We ran r2SCAN+rVV10 and r2SCAN on Ag3VSe3S in R3m, No. 160 and found that its elastic tensor component C11 is 33.2 GPa, its elastic tensor component C12 is 16.6 GPa, its elastic tensor component C13 is 22.5 GPa, its elastic tensor component C33 is 35.7 GPa, its elastic tensor component C44 is 12.8 GPa and its elastic tensor component C14 is 5.6 GPa.
When BaSr2Y6O12 in P-6 is calculated with r2SCAN, the elastic tensor component C11 is 189 GPa, the elastic tensor component C12 is 71.2 GPa, the elastic tensor component C13 is 81.1 GPa, the elastic tensor component C33 is 279 GPa and the elastic tensor component C44 is 64.7 GPa.
When BPS4 in I222, No. 23 is calculated with r2SCAN+rVV10 and r2SCAN, the elastic tensor component C44 is 11.1 GPa, the elastic tensor component C55 is 7.1 GPa and the elastic tensor component C66 is 0.9 GPa.
We ran r2SCAN on Cu2CdSiTeS3 in Cm, No. 8 and found that its elastic tensor component C44 is 38.6 GPa, its elastic tensor component C55 is 37.8 GPa, its elastic tensor component C66 is 18.0 GPa, its elastic tensor component C15 is 0.5 GPa, its elastic tensor component C25 is -1.0 GPa and its elastic tensor component C35 is 1.5 GPa.
We ran r2SCAN on InAl2P3 in Cc, No. 9 and found that its elastic tensor component C44 is 40.1 GPa, its elastic tensor component C55 is 39.7 GPa, its elastic tensor component C66 is 49.5 GPa, its elastic tensor component C15 is 13.6 GPa, its elastic tensor component C25 is -13.6 GPa and its elastic tensor component C35 is 0.1 GPa.
When wurtz-stannite Li2CdSiS4 is calculated with r2SCAN, the elastic tensor component C11 is 84.9 GPa, the elastic tensor component C12 is 33.2 GPa, the elastic tensor component C13 is 28.4 GPa, the elastic tensor component C22 is 61.4 GPa, the elastic tensor component C23 is 26.1 GPa and the elastic tensor component C33 is 81.2 GPa.
When ordered MgTe0.2Se0.8 in I-4m2, No. 119 is calculated with r2SCAN+rVV10 and r2SCAN, the elastic tensor component C11 is 75.6 GPa, the elastic tensor component C12 is 27.7 GPa, the elastic tensor component C13 is 42.1 GPa, the elastic tensor component C33 is 58.0 GPa, the elastic tensor component C44 is 23.2 GPa and the elastic tensor component C66 is 9.9 GPa.
We ran r2SCAN+rVV10 and r2SCAN on ZrGeTe4 in Cmc21, No. 36 and found that its elastic tensor component C44 is 18.8 GPa, its elastic tensor component C55 is 22.1 GPa and its elastic tensor component C66 is 15.2 GPa.